Calculated properties

MnFe3CoNi [P4mm] was studied in MEAM (force field), where its arithmetic mean of the Voigt and Reuss shear moduli equals 56.35 GPa, its aggregate Young's modulus Y (VRH) equals 152.9 GPa, its elastic tensor component C11 equals 293.1 GPa, its elastic tensor component C12 equals 85.69 GPa, its elastic tensor component C13 equals 153.8 GPa and its elastic tensor component C33 equals 226.1 GPa.